titanium zinc tin nitride Ti4ZnSnN2 (P-6m2), neutral Zn_Sn, 32 atoms per supercell, pure elements as reference by LDA -> defect formation energy -0.45 eV
Mo2SSeTe2 (P3m1), neutral Se_Te (site 2 of 2), 24 atoms per supercell, pure elements as reference by LDA (remark: doubtful: it includes the strain energy of another functional's geometry) -> defect formation energy -0.78 eV
ordered Cd0.5Zn0.5Se (R3m), neutral Cd_Zn, in-plane biaxial strain of +2%, (0001) orientation (pseudocubic {111}), 28-atom simulation cell, elemental phases as reference by PET-OMat-S (machine-learned potential) -> defect formation energy 0.09 eV
AlScCO (P63mc), neutral Sc_i, 32 atoms per supercell, pure elements as reference by PBEsol -> defect formation energy 4.20 eV